Calculated properties

an O vacancy near the interface of amorphous HfO2 on amorphous InGa3Zn2O8, 5.0 Å into the amorphous InGa3Zn2O8 from interface 1, at a site bonded to 2 Ga + 1 Zn by HSE06 (remark: one site in one model; a metastable level; the glass itself may hold the carrier; this method missed its lab check) -> thermodynamic charge-state transition energy (+1/0) measured from the valence band top of amorphous InGa$_3$Zn$_2$O$_8$ 2.52 eV, (+1/0) charge transition level below the CBM of amorphous InGa$_3$Zn$_2$O$_8$ 0.34 eV, thermodynamic charge-state transition energy (+1/0) measured from the valence band top of amorphous HfO$_2$ 2.11 eV, (+1/0) charge transition level below the CBM of amorphous HfO$_2$ 3.44 eV